Calculated properties

With r2SCAN+U+rVV10, we obtain for V$_2$Te$_2$O$_7$F$_2$ (P-1) a stiffness coefficient c$_{24}$ of 3.2 GPa, a stiffness coefficient c$_{25}$ of 14.6 GPa, a stiffness coefficient c$_{26}$ of -12.5 GPa, a stiffness coefficient c$_{34}$ of -20.2 GPa, a stiffness coefficient c$_{35}$ of 31.4 GPa and a stiffness coefficient c$_{36}$ of -6.0 GPa.

Calculations on La$_2$Ir$_4$InAs$_3$ (P-4m2) with DFT-r2SCAN yield a total DOS at the Fermi energy calculated with SOC of 0.46 per eV per atom.

Calculations on Au$_6$Sn$_2$Sb (C2/m) with DFT-r2SCAN yield an interband contribution to ε$_2$ at 3 eV of 10 and an interband contribution to ε$_2$ at 5 eV of 5.3.

With DFT-r2SCAN, we obtain for CdSbO$_2$I (P2$_1$/m) a volume of 21.1 Å^3/atom.